According to r2SCAN meta-GGA, MnCo2Sn (Fm-3m) (+3% biaxial strain in the (001) plane, other dimensions held) has a mean distance to the nearest neighbour of 2.629 Å, a shortest distance from Mn to its first shell of neighbours of 2.629 Å and a longest distance from Mn to its first shell of neighbours of 2.629 Å. At the HSE06 hybrid DFT level, CaK2H3F (Immm) (+1% equibiaxial strain in (001), other strain components zero) shows a mean distance to the nearest neighbour of 2.374 Å, a shortest distance from H to its first shell of neighbours of 2.226 Å and a longest distance from H to its first shell of neighbours of 2.292 Å. At the r2SCAN meta-GGA level, aluminum monotelluride (Fm-3m) (at the lattice parameters of GaTe) shows a mean distance to the nearest neighbour of 2.930 Å and a mean distance from the Al site to its 6 nearest neighbours of 2.930 Å. At the DFT (PBEsol) level, magnesium sulfide (I-4m2) (at the lattice parameters of MnS) shows a mean distance to the nearest neighbour of 2.320 Å and a mean distance from the Mg site to its 4 nearest neighbours of 2.320 Å. According to r2SCAN meta-GGA, Cd6Si2N (Fm-3m) (at the lattice parameters of Mg6Si2N) has a mean distance to the nearest neighbour of 2.394 Å and a mean distance from the Cd site to its first shell of neighbours of 2.224 Å. At the r2SCAN+D3(BJ) level, Ga2TeS (P-3m1) (applied [1-100]–[0001] shear of +2.25%) shows a mean distance to the nearest neighbour of 2.461 Å, a shortest distance from S to its first shell of neighbours of 2.408 Å and a longest distance from S to its first shell of neighbours of 2.408 Å. At the r2SCAN meta-GGA level, Ni3V2 (I4/mmm) (at the lattice parameters of V2Pd3) shows a mean distance to the nearest neighbour of 2.676 Å and a mean distance from the Ni site to its 12 nearest neighbours of 2.717 Å. At the r2SCAN meta-GGA level, Zn6S2TeSe3 (P1) (+1.5% [001] uniaxial strain, lateral dimensions fixed) shows a mean distance to the nearest neighbour of 2.403 Å, a shortest distance from Te to its first shell of neighbours of 2.598 Å and a longest distance from Te to its first shell of neighbours of 2.621 Å. According to r2SCAN meta-GGA, Al5N2P2Sb (R3m) (+2.25% [11-20] uniaxial strain, lateral dimensions fixed) has a mean distance to the nearest neighbour of 2.119 Å, a shortest distance from Al to its first shell of neighbours of 1.865 Å and a longest distance from Al to its first shell of neighbours of 2.367 Å. At the r2SCAN meta-GGA level, AlBN2 (R3m) (+1.6% [0001] uniaxial strain, lateral dimensions fixed) shows a mean distance to the nearest neighbour of 1.654 Å, a shortest distance from Al to its first shell of neighbours of 1.808 Å and a longest distance from Al to its first shell of neighbours of 1.899 Å. According to r2SCAN meta-GGA, Ru2TiGe (Fm-3m) (applied [110]–[001] shear of +1.8%) has a mean distance to the nearest neighbour of 2.592 Å, a shortest distance from Ti to its first shell of neighbours of 2.594 Å and a longest distance from Ti to its first shell of neighbours of 2.636 Å. According to r2SCAN meta-GGA, GaCd2PN4 (Pmn21) (at the lattice parameters of Cd2InPN4) has a mean distance to the nearest neighbour of 1.872 Å and a mean distance from the Ga site to its 4 nearest neighbours of 2.030 Å.